Computed values

Crystal  Space group  Case  Functional  Result
YSc2P3  I4/mmm, no. 139  -  PET-OMAD-S (machine-learned potential)  bulk modulus B 99 GPa
La2AsN  P4/mmm, no. 123  +2.4% [110] uniaxial strain, lateral dimensions fixed  r2SCAN  energy relative to the unstrained structure 7.218 meV per atom; longitudinal stress in uniaxial tension (+) or compression (−) 3.779 GPa
vacancy-ordered double perovskite rubidium hexachloroplatinate  Fm-3m, no. 225  -  r2SCAN  static dielectric constant ε_0 5.6
SnPtS2Te2  Imm2, no. 44  -  PET-OMAD-S (machine-learned potential)  Voigt–Reuss–Hill shear modulus 17.51 GPa; isotropic Young's modulus in the Voigt–Reuss–Hill (VRH) scheme 44.65 GPa; ν (Hill average) 0.275; longitudinal acoustic velocity (polycrystalline average) 2.863 km s⁻¹; polycrystalline transverse sound velocity 1.595 km s⁻¹; elastic Debye temperature θ_D 179.7 K